Simulation summary

r²SCAN+rVV10 predicts that MnSbTe in #14 has a Mn-site μ$_{spin}$ magnitude (incl. SOC) of 4.07 μB and a total spin magnetic moment with spin-orbit coupling of 4.00 μB per formula unit. r²SCAN gives Ti5MoBi2 in I4/mmm a principal EFG component V$_{zz}$ at the Mo site of 12.4 ×10²¹ V/m², a η$_Q$(Mo) of 0.00, a size of the Mo NMR quadrupolar coupling C$_Q$ of 6.61 MHz, a max. NQR freq. (Mo) of 1.98 MHz, a principal EFG component V$_{zz}$ at the Bi site of -1.22 ×10²¹ V/m² and a η$_Q$(Bi) of 0.00. r²SCAN+rVV10 gives K$_2$PoS$_2$Ti in #63 a n(K 3p) per atom summed over filled states of 6.0, a K 3p-band center vs. VBM (occupied states) of -14.09 eV, a n(Ti 3d) per atom summed over filled states of 2.7, a Ti 3d-band center vs. VBM (occupied states) of -2.69 eV, a n(Po 6p) per atom summed over filled states of 4.8 and a Po 6p-band center vs. VBM (occupied states) of -1.39 eV. r²SCAN+rVV10 gives Rb2NaGaAs2 in Ibam a minimum Ga–As interatomic distance of 2.55 Å, a minimum Na–As interatomic distance of 2.95 Å and a minimum Rb–As interatomic distance of 3.41 Å. r²SCAN+U gives Cl$_8$NaPuSn$_2$ in #2 a principal EFG component V$_{zz}$ at the Na site of 0.30 ×10²¹ V/m², a η$_Q$(Na) of 0.95, a size of the Na NMR quadrupolar coupling C$_Q$ of 0.750 MHz, a max. NQR freq. (Na) of 0.428 MHz, a principal EFG component V$_{zz}$ at the Sn site of -10.8 ×10²¹ V/m² and a η$_Q$(Sn) of 0.14. r²SCAN gives Ba$_3$Fe$_2$O$_9$Zn in #164 an average iron spin moment with its induced spin polarisation included of 3.14 μB. r²SCAN+rVV10 gives Ag$_3$AuBa$_2$Bi$_4$ in #115 a ⟨V$_{Bader}$⟩(Ba) of 29.0 Å³, a ⟨V$_{Bader}$⟩(Ag) of 24.0 Å³, a ⟨V$_{Bader}$⟩(Au) of 27.3 Å³ and a ⟨V$_{Bader}$⟩(Bi) of 32.5 Å³. r²SCAN predicts that Co$_7$Ge$_6$Sc$_4$ in #229 has a shear modulus μ of 102 GPa, an E of 246 GPa, a negative ratio of transverse to axial strain of 0.21, a crystallographic density D$_x$ of 7.18 g/cm3, a B of 143 GPa and an elastic anisotropy (universal index) of 0.01. r²SCAN gives PtSn$_2$Y$_2$ in #12 an average Bader charge of Y of 1.65 e, an average Bader charge of Pt of -1.81 e and an average Bader charge of Sn of -0.74 e. r²SCAN gives P$_3$S$_4$Sc$_8$ in #12 a product of resistivity and electron mean free path along the least favourable axis of 27.0 ×10⁻¹⁶ Ω m². r²SCAN gives InMgMnS$_4$ in #74 a band center ε_3p − E$_F$ of occupied S states of -3.03 eV. HSE06 gives C$_{12}$H$_8$CdN$_8$S$_2$ in #2 a calculated band gap of 4.26 eV. r²SCAN+rVV10 predicts that C$_6$H$_6$AgClN$_4$O$_4$ in #2 has a minimum N–H interatomic distance of 1.02 Å, a minimum C–H interatomic distance of 1.08 Å, a minimum C–N interatomic distance of 1.33 Å, a first-neighbor distance r(C–C) of 1.39 Å, a minimum O–Cl interatomic distance of 1.44 Å and a minimum Ag–N interatomic distance of 2.11 Å. r²SCAN gives SbSn$_3$V$_{12}$ in #47 a g(E$_F$) of 0.61 per eV per atom. r²SCAN predicts that AuIn$_4$PdSr$_2$ in #38 has a Sr 4d PDOS at E$_F$ (states/eV/Sr atom) of 0.33, a Pd 4d PDOS at E$_F$ (states/eV/Pd atom) of 0.13, an Au 5d PDOS at E$_F$ (states/eV/Au atom) of 0.062, an In 5s PDOS at E$_F$ (states/eV/In atom) of 0.070 and an In 5p PDOS at E$_F$ (states/eV/In atom) of 0.40. r²SCAN+rVV10 gives BiCsRb$_2$ in #225 a formation energy from the elements of -0.53 eV per atom.